TiNb₂NiSi₄ (space group Pm), using the TiW₂NiSi₄ cell parameters; DFT-PBEsol; average distance from each atom to its closest neighbor: 2.426 Å; average distance from the Nb site to its first coordination shell: 2.770 Å
B19 WIr, strained +2.25% in shear between [001] and [100]; DFT-r2SCAN; average distance from each atom to its closest neighbor: 2.713 Å; d_min(W–first shell): 2.713 Å; distance from W to its farthest first-shell neighbor: 2.828 Å
Zr₄MoCo (space group I422), using the Zr₄FeCo cell parameters; DFT-r2SCAN; average distance from each atom to its closest neighbor: 2.716 Å; mean bond length between the Mo site and its 10 nearest neighbours: 2.740 Å
Ca5In4Al (space group P4/mmm), on the lattice of Ca5Mg4Al; DFT-r2SCAN; average distance from each atom to its closest neighbor: 3.382 Å; average distance from the In site to its first coordination shell: 3.546 Å